Computed values

According to DFT-PBEsol, rhombohedral Bi1 Th1 (space group R-3m) (+2% uniaxial strain along [0001], other dimensions held) has an average nearest-neighbor distance of 3.399 Å, a min. Bi–1NN distance of 3.399 Å and a maximum first-shell Bi–neighbour separation r<sub>max</sub> of 3.627 Å.
According to DFT-r2SCAN, tetragonal C1 Ga2 Sc4 (space group I4/mmm) (on the lattice of Y4CGa2) has an average nearest-neighbor distance of 2.486 Å and an average distance from the Sc site to its first coordination shell of 2.360 Å.
According to DFT-r2SCAN, orthorhombic Cu9 Ni1 Pt2 (space group Cmmm) (+4.5% biaxial strain in the (001) plane, other dimensions held) has an average nearest-neighbor distance of 2.612 Å, a min. Cu–1NN distance of 2.576 Å and a maximum first-shell Cu–neighbour separation r<sub>max</sub> of 2.790 Å.
At the DFT-r2SCAN level, monoclinic C3 Cr2 Y2 (space group C2/m) (+2% biaxial strain in the (001) plane, other dimensions held) shows an average nearest-neighbor distance of 2.094 Å, a min. C–1NN distance of 1.912 Å and a maximum first-shell C–neighbour separation r<sub>max</sub> of 1.976 Å.
According to DFT-r2SCAN, tetragonal Ir2 La1 Si1 Sn1 (space group I4mm) (on the lattice of LaIr2GeSi) has an average nearest-neighbor distance of 2.558 Å and a Sn-site bond length averaged over the 5 nearest neighbours of 2.608 Å.
At the DFT-r2SCAN level, a 2D sheet of Al1 Se1 (+2% biaxial strain in its plane) shows an average nearest-neighbor distance of 2.472 Å, a distance between the outermost atomic planes of 4.785 Å, a min. Se–1NN distance of 2.472 Å and a maximum first-shell Se–neighbour separation r<sub>max</sub> of 2.472 Å.
According to DFT-HSE06, Ga3AlAs3Sb (space group R3m) (+2.4% biaxial strain in the (0001) plane, other dimensions held) has an average nearest-neighbor distance of 2.503 Å, a min. Al–1NN distance of 2.537 Å and a maximum first-shell Al–neighbour separation r<sub>max</sub> of 2.684 Å.
According to DFT-r2SCAN, AgCu2I4 (space group P-42m) (+2% biaxial strain in the (110) plane, other dimensions held) has an average nearest-neighbor distance of 2.640 Å, a min. I–1NN distance of 2.606 Å and a maximum first-shell I–neighbour separation r<sub>max</sub> of 2.825 Å.
According to DFT-HSE06, tetragonal Ag2 Mg1 Se4 Zr1 (space group I-4) (on the lattice of MgAg2TiSe4) has an average nearest-neighbor distance of 2.549 Å and a Zr-site bond length averaged over the 4 nearest neighbours of 2.519 Å.
At the DFT-r2SCAN level, orthorhombic Sn1 V2 (space group Cmcm) (on the lattice of V2Al) shows an average nearest-neighbor distance of 2.524 Å and a Sn-site bond length averaged over the 14 nearest neighbours of 2.811 Å.
At the DFT-r2SCAN level, orthorhombic Al1 As4 In5 Sb2 (space group Pmm2) (+5.4% shear strain between [010] and [100]) shows an average nearest-neighbor distance of 2.631 Å, a min. Al–1NN distance of 2.536 Å and a maximum first-shell Al–neighbour separation r<sub>max</sub> of 2.651 Å.
According to DFT-HSE06, β-cristobalite SiO<sub>2</sub> (space group I-42d) (+4.5% shear strain between [100] and [001]) has an average nearest-neighbor distance of 1.609 Å, a min. Si–1NN distance of 1.609 Å and a maximum first-shell Si–neighbour separation r<sub>max</sub> of 1.611 Å.
According to DFT-r2SCAN, tetragonal Ag3 Ga2 S6 Tl1 (space group I-4) (on the lattice of Ag3TlGa2Se6) has an average nearest-neighbor distance of 2.473 Å and a S-site bond length averaged over the 4 nearest neighbours of 2.586 Å.
According to DFT-PBEsol, monoclinic Co2 Fe1 Ru1 Y4 (space group Pm) (+1.5% biaxial strain in the (010) plane, other dimensions held) has an average nearest-neighbor distance of 2.557 Å, a min. Fe–1NN distance of 2.199 Å and a maximum first-shell Fe–neighbour separation r<sub>max</sub> of 2.199 Å.
At the DFT-r2SCAN level, trigonal C4 Nb1 Si1 Zr2 (space group P3m1) (on the lattice of NbTi2SiC4) shows an average nearest-neighbor distance of 1.963 Å and a Zr-site bond length averaged over the 4 nearest neighbours of 2.084 Å.
At the DFT-HSE06 level, tetragonal Hf1 Rb4 Se4 (space group I-42m) (+2.25% biaxial strain in the (001) plane, other dimensions held) shows an average nearest-neighbor distance of 2.899 Å, a min. Hf–1NN distance of 2.522 Å and a maximum first-shell Hf–neighbour separation r<sub>max</sub> of 2.522 Å.
At the DFT-r2SCAN level, antiperovskite Ba3SnO (space group Pm-3m) (+3.6% biaxial strain in the (110) plane, other dimensions held) shows an average nearest-neighbor distance of 3.009 Å, a min. Sn–1NN distance of 3.866 Å and a maximum first-shell Sn–neighbour separation r<sub>max</sub> of 4.005 Å.
According to DFT-PBEsol, tetragonal Al1 Fe1 Sn1 (space group I4mm) (on the lattice of FeGaAl) has an average nearest-neighbor distance of 2.459 Å and a Sn-site bond length averaged over the 14 nearest neighbours of 2.742 Å.
According to DFT-PBEsol, tetragonal B1 C1 Fe1 Hf1 (space group P4/nmm) (+4.5% biaxial strain in the (001) plane, other dimensions held) (remark: not the ground state) has an average nearest-neighbor distance of 1.853 Å, a min. Hf–1NN distance of 2.183 Å and a maximum first-shell Hf–neighbour separation r<sub>max</sub> of 2.436 Å.
At the DFT-PBEsol level, tetragonal Bi2 Cd1 Ge2 (space group I4/mmm) (on the lattice of Sn2CdBi2) shows an average nearest-neighbor distance of 3.158 Å and a Ge-site bond length averaged over the 4 nearest neighbours of 2.920 Å.
At the DFT-PBEsol level, orthorhombic Co1 Hf1 Mn1 Pt1 (space group Pmmm) (on the lattice of VMnCoPt) shows an average nearest-neighbor distance of 2.562 Å and a Hf-site bond length averaged over the 12 nearest neighbours of 2.579 Å.
According to r²SCAN+rVV10, monoclinic Pt1 S10 Ti4 (space group C2/m) (+3% biaxial strain in the (001) plane, other dimensions held) has an average nearest-neighbor distance of 2.416 Å, a min. Ti–1NN distance of 2.409 Å and a maximum first-shell Ti–neighbour separation r<sub>max</sub> of 2.468 Å.
At the DFT-PBEsol level, monoclinic I1 Ni1 Sr2 (space group P2<sub>1</sub>/m) (on the lattice of Sr2PtI) shows an average nearest-neighbor distance of 2.960 Å and a Ni-site bond length averaged over the 9 nearest neighbours of 3.017 Å.
At the DFT-r2SCAN level, tetragonal Ag2 Au5 Mg1 (space group I4/mmm) (+1.5% biaxial strain in the (100) plane, other dimensions held) shows an average nearest-neighbor distance of 2.903 Å, a min. Ag–1NN distance of 2.903 Å and a maximum first-shell Ag–neighbour separation r<sub>max</sub> of 3.008 Å.
According to DFT-r2SCAN, chalcopyrite CuAlS<sub>2</sub> (+2% biaxial strain in the (110) plane, other dimensions held) has an average nearest-neighbor distance of 2.295 Å, a min. Cu–1NN distance of 2.338 Å and a maximum first-shell Cu–neighbour separation r<sub>max</sub> of 2.349 Å.
At the DFT-PBEsol level, orthorhombic Gd3 Pb7 (space group Cmmm) (on the lattice of Gd3Sn7) shows an average nearest-neighbor distance of 3.105 Å and a Pb-site bond length averaged over the 12 nearest neighbours of 3.324 Å.
According to DFT-r2SCAN, monoclinic As1 Bi1 Ga4 P1 Sb1 (space group Pm) (on the lattice of In4PAsBiSb) has an average nearest-neighbor distance of 2.675 Å and a Ga-site bond length averaged over the 4 nearest neighbours of 2.744 Å.
According to DFT-HSE06, β-Li3TaO4 (space group C2/c) (+2% uniaxial strain along [001], other dimensions held) has an average nearest-neighbor distance of 1.986 Å, a min. O–1NN distance of 1.884 Å and a maximum first-shell O–neighbour separation r<sub>max</sub> of 2.269 Å.
According to r²SCAN+D3(BJ), TeO2 (space group Aea2) (remark: doubtful) has an average nearest-neighbor distance of 1.907 Å, a lattice constant b of 5.666 Å, a length of lattice vector c of 4.941 Å and a Te-site bond length averaged over the 2 nearest neighbours of 1.907 Å.
At the DFT-r2SCAN level, tetragonal Hg1 Pb1 Se1 Te1 (space group P4mm) (on the lattice of PbSnSeTe) shows an average nearest-neighbor distance of 2.899 Å and a Hg-site bond length averaged over the 6 nearest neighbours of 3.165 Å.
At the DFT-r2SCAN level, monoclinic Hf1 V4 Zr1 (space group Cm) (on the lattice of ZrTaV4) shows an average nearest-neighbor distance of 2.596 Å and a Hf-site bond length averaged over the 16 nearest neighbours of 3.013 Å.
At the DFT-r2SCAN level, Mg2SnSiN4 (space group I-4) (-4.5% biaxial strain in the (001) plane, other dimensions held) shows an average nearest-neighbor distance of 1.832 Å, a min. Mg–1NN distance of 1.993 Å and a maximum first-shell Mg–neighbour separation r<sub>max</sub> of 2.024 Å.